DFT-PBE predicts that Ag3FBr2 (P-3m1) has an incompressibility of 45 GPa.
DFT-PBEsol gives SrPbSe2 (R-3m, rhombohedral) (in the CaPbSe2 lattice) an average nearest-neighbour interatomic distance of 3.004 Å and a ⟨d⟩ from the Sr site to its 6 NNs of 3.002 Å.
PET-OMat-S (machine-learned potential) predicts that RuCoPdSi6 (I4mm, tetragonal) has a volume per atom of 15 A^3/atom.
rigid-ion Morse (force field) gives Sc2GeSiO7 (Cm, monoclinic) a volume per atom of 12 A^3/atom.
DFT-PBE predicts that Sn2GeSi (Pmm2, orthorhombic) (under biaxial strain of +2% in the (001) plane) has an elastic strain energy of 5.907 meV atom⁻¹ and a half-trace of the in-plane stress tensor (compression negative) of 1.573 GPa.
DFT (LDA) gives MoAs (P63/mmc) a volume per atom of 16 A^3/atom.
TPSS predicts that Li2NbBiO6 (R3, rhombohedral) (remark: doubtful: it includes the strain energy of another functional's geometry) has an E_f of -1.8 eV/atom.
revTPSS predicts that Hf2Ti3CN4 (R3m, rhombohedral) has a DOS within ~0.2 eV of E_F of 0.347 states/eV per atom.